First-principles data

* initially bare α-MoO3(010), after adsorbing 1.5 HCl per nm², 1.29 nm² cell: r2SCAN+rVV10 (remark: the slab may be too thin) valence band edge of the top half of the slab, referenced to the vacuum level -8.35 eV, conduction band minimum of the slab's upper half relative to vacuum -6.57 eV
* GaN(10-10) surface carrying 8.1 adsorbed chlorine atoms per nm², with no adsorbates beforehand, surface area of 0.99 nm² per cell: r2SCAN+rVV10 (remark: a rebuilt layer, which a real surface needn't reach) valence band edge of the top half of the slab, referenced to the vacuum level -7.21 eV, conduction band minimum of the slab's upper half relative to vacuum -4.56 eV
* α-quartz SiO2(10-10) with 7.6 vicinal silanols per nm², after replacing 7.6 OH per nm² by Cl, surface area of 1.31 nm² per cell: r2SCAN+rVV10 valence band edge of the top half of the slab, referenced to the vacuum level -8.25 eV, conduction band minimum of the slab's upper half relative to vacuum -1.43 eV
* β-Si<sub>3</sub>N<sub>4</sub>(10-10) (clean starting surface, H(ads) surface density 4.5 nm⁻²), surface area of 1.32 nm² per cell: HSE06//r2SCAN+rVV10 (remark: a rebuilt layer, which a real surface needn't reach) valence band edge of the top half of the slab, referenced to the vacuum level -5.80 eV, conduction band minimum of the slab's upper half relative to vacuum -1.88 eV
* restructured fluorinated rutile-TiO<sub>2</sub>(110) slab with bridging and terminal F, 2.6 O per square nanometre each swapped for 2 F, surface area of 1.15 nm² per cell: HSE06//r2SCAN+rVV10 (remark: a rebuilt layer, which a real surface needn't reach; sensitive to the slab's thickness) valence band edge of the top half of the slab, referenced to the vacuum level -10.05 eV, conduction band minimum of the slab's upper half relative to vacuum -5.59 eV
* MgO(111) surface after fluorination (13.1 F in bridging sites per nm²) and adsorption of 1.1 HF per nm², surface area of 0.92 nm² per cell: r2SCAN+rVV10 valence band edge of the top half of the slab, referenced to the vacuum level -8.93 eV, conduction band minimum of the slab's upper half relative to vacuum -2.69 eV
* initially bare GaAs(110), after adsorbing 5.9 Br per nm², 1.35 nm² cell: HSE06//r2SCAN+rVV10 (remark: a rebuilt layer, which a real surface needn't reach; r2SCAN+rVV10 missed its lab check on level shifts) valence band edge of the top half of the slab, referenced to the vacuum level -6.58 eV, conduction band minimum of the slab's upper half relative to vacuum -4.63 eV
* 5.9 HF nm⁻² on initially bare Si(111) with the (2×2) adatom–rest-atom reconstruction, surface area of 1.53 nm² per cell: r2SCAN+rVV10 (remark: a rebuilt layer, which a real surface needn't reach; this method missed its lab check on level shifts) valence band edge of the top half of the slab, referenced to the vacuum level -5.77 eV, conduction band minimum of the slab's upper half relative to vacuum -4.47 eV
* 0.8 HCl/nm² adsorbed on hydroxylated monoclinic ZrO<sub>2</sub>(-111) with an initial bridging-OH coverage of 4.5 nm⁻², surface area of 1.33 nm² per cell: r2SCAN+rVV10 (remark: a rebuilt layer, which a real surface needn't reach) valence band edge of the top half of the slab, referenced to the vacuum level -6.67 eV, conduction band minimum of the slab's upper half relative to vacuum -2.38 eV
* Si<sub>0.5</sub>Ge<sub>0.5</sub>(100) with the buckled-dimer p(2×2) reconstruction, originally bare, with an adsorbed O density of 13.1 atoms nm⁻², surface area of 1.23 nm² per cell: HSE06//r2SCAN+rVV10 (remark: a rebuilt layer, which a real surface needn't reach; one random arrangement of the alloy; r2SCAN+rVV10 missed its lab check on level shifts) valence band edge of the top half of the slab, referenced to the vacuum level -4.90 eV, conduction band minimum of the slab's upper half relative to vacuum -3.21 eV
* initially bare hexagonal La<sub>2</sub>O<sub>3</sub>(0001) surface with 2 F in place of each of 0.8 O per nm², surface area of 1.20 nm² per cell: HSE06//r2SCAN+rVV10 valence band edge of the top half of the slab, referenced to the vacuum level -6.33 eV, conduction band minimum of the slab's upper half relative to vacuum -1.17 eV
* initially bare rutile SnO2(110), after replacing 0.8 O per nm² by S, surface area of 1.29 nm² per cell: HSE06//r2SCAN+rVV10 (remark: sensitive to the slab's thickness) valence band edge of the top half of the slab, referenced to the vacuum level -7.70 eV, conduction band minimum of the slab's upper half relative to vacuum -6.23 eV